1. IrZnZr4 in #97: r2SCAN mean Bader charge (Zr) 0.84 e, mean Bader charge (Ir) -2.25 e, mean Bader charge (Zn) -1.10 e
2. In4Mg5Sn in #123: r2SCAN volume 22.8 Å³/atom
3. CoW in #194: r2SCAN mean interband ε2 from 800 to 2500 nm 61
4. I6In2PuRb in #146: r2SCAN+U formation energy -1.14 eV/atom
5. IrRh4Ta5 in #123: r2SCAN nearest neighbours (Ta–Rh) 2.78 Å, nearest neighbours (Ta–Ir) 2.79 Å
6. BiCuS3Sr in #11: r2SCAN electron effective mass 0.51 m_e
7. Mo4NiZr9 in #194: r2SCAN elastic constant (C11) 187 GPa, elastic constant (C12) 104 GPa, elastic constant (C13) 109 GPa, elastic constant (C33) 194 GPa, elastic constant (C44) 35.8 GPa
8. Ba2CrZrO6 in I4/mmm: HSE06 calculated band gap 1.79 eV
9. Au5CuLa6 in #71: r2SCAN mean Bader basin volume (La) 23.0 Å³, mean Bader basin volume (Cu) 24.8 Å³, mean Bader basin volume (Au) 31.1 Å³
10. C2H3KN8O2 in #2: r2SCAN+rVV10 shear modulus 13.0 GPa, Young's modulus 33.6 GPa, Poisson ratio 0.29, density 2.06 g/cm³, hydrostatic bulk modulus 21.8 GPa, universal anisotropy index 4.3
11. CSc4Si2 in #12: r2SCAN mean Bader basin volume (Sc) 12.0 Å³, mean Bader basin volume (Si) 27.8 Å³, mean Bader basin volume (C) 18.8 Å³
12. AlIn2 in #15: r2SCAN nearest neighbours (Al–Al) 2.78 Å, nearest neighbours (In–Al) 3.02 Å